First-principles data

* TiFe4P2 in P42/mnm: r2SCAN C_abs/V of a small sphere in water (400–700 nm) 14 μm²/μm³, C_abs/V of a small sphere in water (700–1350 nm) 5.0 μm²/μm³